With r2SCAN and r2SCAN+rVV10, we obtain for triclinic ZnInGaTe₃S in #1 a maximum Pockels coefficient r_max of 6.52 pm/V, a largest product of the cubed refractive index and the Pockels coefficient of 158 pm/V and a maximum electro-optic figure of merit n³r/ε (ε along the field) of 13.8 pm/V.